Computed values

Formula, Symmetry, Method, Density of states within about 0.4 eV of the Fermi level [states/eV per atom]
Ba5Ga, P4/mmm, DFT (PBEsol), 1.385